bare Cu2O(111), ordered monolayer of the thiol C8H18S (R-SH → RS* + H*, R = octyl, H* on a surface anion), 4.84 molecules per nm², 3 per cell / r2SCAN+rVV10 on rev-vdW-DF2 geometries (remark: not checked against measurements; a non-stoichiometric surface may be more stable; the molecules pull a cation off the surface, and may etch it) / reaction energy per molecule (from the uncoated surface and the gas, negative if favourable): -2.39 eV
bare Cu(111), ordered monolayer of the carboxylic acid C7H6O2 (R-COOH → RCOO* + ½ H2, R = phenyl), 4.55 molecules per nm², 2 per cell / rev-vdW-DF2 (remark: not checked against measurements) / reaction energy per molecule (from the uncoated surface and the gas, negative if favourable): -1.00 eV / reaction energy per area (from the uncoated surface and the gas, negative if favourable): -4.6 eV/nm² / work function of the uncoated surface: 5.07 eV